Simulation summary

r²SCAN+rVV10 gives NdPt₂(100)/WSi₂(110) a separation work of 3.33 J m⁻², a shortest interatomic distance across the interface of 2.32 Å and a work function of NdPt₂ minus that of WSi₂ of 0.03 eV.
r²SCAN+rVV10 with HSE06 band edges predicts that Fd-3m MgAl2O4(110) on P31c Si3N4(10-10) has a hole barrier from MgAl₂O₄ into Si₃N₄ of -1.70 eV and an electron barrier from Si₃N₄ into MgAl₂O₄ of -0.57 eV.
r²SCAN+rVV10 gives Fm-3m LaN(100) on Fm-3m Mg2Si(111) a separation work of 1.23 J m⁻², a shortest interatomic distance across the interface of 2.08 Å and a potential step due to the interface dipole of -0.92 eV.
HSE06 gives cubic CuI(100) deposited on cubic CdS(100), fit 2 (remark: not checked against measurements) a hole barrier from CuI into CdS of 1.87 eV and an electron barrier from CdS into CuI of 2.31 eV.
r2SCAN predicts that Mo3Bi on amorphous Al2O3 (remark: a learned potential made the glass) has a work function of the metal surface exposed by separating the interface of 4.087 eV and a work of separation with slabs frozen at the interface geometry of 0.303 J m⁻².
r2SCAN gives the H-terminated diamond(111)/Ni₃B interface an areal energy density of the interface of 1.35 J m⁻².
a dielectric-dependent hybrid + SOC gives the La₀.₅Y₀.₅Al₀.₅Ga₀.₅O₃–AgNbO₃ heterointerface on a (001) LSAT substrate a hole barrier from La₀.₅Y₀.₅Al₀.₅Ga₀.₅O₃ into AgNbO₃ of -1.215 eV, a computed energy gap of La₀.₅Y₀.₅Al₀.₅Ga₀.₅O₃ of 7.044 eV and a computed energy gap of AgNbO₃ of 2.043 eV.
r²SCAN+rVV10 predicts that TiW(110) [bcc (110)]/MgAs₄(100) has a shortest interatomic distance across the interface of 2.46 Å and a potential step due to the interface dipole of 0.16 eV.
r²SCAN+rVV10 predicts that hexagonal La(0001)/Cu₂HgSiS₄(010) (remark: this method failed a lab check: work of separation) has a separation work of 2.30 J m⁻².
r²SCAN+rVV10 gives Gd₂BiO₂(103)/Mg₂V₂O₇(001) a shortest interatomic distance across the interface of 2.06 Å and a potential step due to the interface dipole of -0.76 eV.
a dielectric-dependent hybrid + SOC gives the PbTi0.25Sn0.75O3–Sr0.5Pb0.5Hf0.25Ti0.75O3 heterointerface on a (001) PbTi0.25Sn0.75O3 substrate a hole barrier from PbTi0.25Sn0.75O3 into Sr0.5Pb0.5Hf0.25Ti0.75O3 of -0.250 eV, a computed energy gap of PbTi0.25Sn0.75O3 of 3.455 eV and a computed energy gap of Sr₀.₅Pb₀.₅Hf₀.₂₅Ti₀.₇₅O₃ of 2.704 eV.
r²SCAN with HSE06 band edges gives α-FeSi2 on 6H-SiC(0001) (remark: this method failed its lab check) an n-SBH of 0.70 eV and a p-SBH of 2.21 eV.